First-principles data

Task: estimate the HSE06+D3(BJ) result for vanadium incorporated on the tantalum sublattice in Ta₂PdS₆ (C2/m) (x_V = 25%) (remark: doubtful: the average over energy may be far from the value at the Fermi level itself, and can even change the other way).
Answer: near-Fermi-level density of states (DOS, window half-width ≈ 0.4 eV) 0.070 states/eV per atom

Q: What does r²SCAN give for La₂PdPtGa₄Al₈ (I4/mmm)?
A: The near-Fermi-level density of states (DOS, window half-width ≈ 0.4 eV) is 0.207 states/eV per atom and the mixing enthalpy with respect to P4/mmm LaPdGa₂Al₄ and P4/mmm LaPtGa₂Al₄ is 1.629 meV/atom.